Computed values

product complex of the vapor-phase ligand redistribution RuF5 + BH3 → RuHF4 + BH2F, quartet by ωB97X-D3(BJ) → entropy at 298 K and 1 bar relative to the separated reactants -96.1 J/(mol K), total Hirshfeld charge on the first reactant's atoms -0.17 e, net spin population on the first reactant's atoms 3.02
reactant-side complex (gas-phase protolysis, MoO2Br2 + N2H4 → MoO2(NH2NH)Br + HBr), singlet by ωB97X-D3(BJ) → entropy at 298 K and 1 bar relative to the separated reactants -166.6 J/(mol K), total Hirshfeld charge on the first reactant's atoms -0.28 e